First-principles data

N_O-F complex near the a-Al$_{2}$O$_{3}$/a-InGaZnO$_{4}$ interface, z = 6.5 Å into amorphous InGaZnO$_{4}$, with z = 0 at interface 1 by DFT (r2SCAN) (remark: one site in one model; includes a wider rearrangement of the stack; its depth differs with its charge; not checked against measurements) → fluorine binding energy with respect to interstitial F 6.3 Å into amorphous InGaZnO$_{4}$ (positive = bound), Fermi level at the conduction-band minimum of amorphous InGaZnO$_{4}$ 0.27 eV